## gadolinium scandium oxide GdScO3 (P-3m1, No. 164), (2,2) superlattice
rigid-ion Morse (force field) results
c11: 180.7 GPa
c12: 180.1 GPa
c13: 89.48 GPa
c33: 116.2 GPa
c44: 64.83 GPa

## Pb2CSn (P-4m2)
PET-OMAD-S (machine-learned potential) results
c11: 56.66 GPa
c12: 26.50 GPa
c13: 31.19 GPa
c33: 86.01 GPa
c44: -11.92 GPa
maximum zone-centre vibrational frequency of the computational cell: 458.0 cm-1

## Hg1 N2 Si1 (P3m1, No. 156)
MACE-MPA-0 (machine-learned potential) results
c11: 194.9 GPa
c12: 67.90 GPa
c13: 127.5 GPa
c33: 421.7 GPa
c44: -0.38 GPa
maximum zone-centre vibrational frequency of the computational cell: 999.2 cm-1

## Co2 S1 Se1 (P-6m2, No. 187)
MACE-MPA-0 (machine-learned potential) results
c11: 148.6 GPa
c12: 85.38 GPa
c13: 63.60 GPa
c33: 168.9 GPa
c44: -15.13 GPa
maximum zone-centre vibrational frequency of the computational cell: 215.6 cm-1

## Cd1 N1 P1 Sn1 (P3m1, No. 156)
PET-OMat-S (machine-learned potential) results
c11: 73.76 GPa
c12: 74.86 GPa
c13: 56.08 GPa
c33: 127.6 GPa
c44: 20.80 GPa
maximum zone-centre vibrational frequency of the computational cell: 403.2 cm-1

## B1 Li2 Sb1 (Fm-3m, No. 225)
PET-OMat-S (machine-learned potential) results
c11: 36.59 GPa
c12: 44.96 GPa
c44: 8.65 GPa
maximum zone-centre vibrational frequency of the computational cell: 329.4 cm-1

## W-Co-Al compound WCo2Al (P4/mmm, No. 123)
EAM (force field) results
c11: 241.9 GPa
c12: 48.54 GPa
c13: 138.1 GPa
c33: 249.4 GPa
c44: 76.24 GPa
maximum zone-centre vibrational frequency of the computational cell: 317.1 cm-1

## K1 Li1 Nb1 O6 Ta1 (R3, No. 146), (1,1) superlattice
SevenNet-l3i5 (machine-learned potential) results
remark: doubtful: the cell is unstable against strain in DFT
c11: 125.8 GPa
c12: 21.49 GPa
c13: 21.92 GPa
c33: 165.7 GPa
c44: -121.7 GPa